La8Zn [I4/mmm] was studied in vdW-DF, where its mean density of states in a window of roughly ±0.2 eV centred on E$_F$ equals 1.505 states/eV per atom.
The (001) surface of CaMg4Au2 [P42/mnm] (4.4 Å film) was studied in PBEsol, where its mean density of states in a window of roughly ±0.2 eV centred on E$_F$ equals 0.480 states/eV per atom.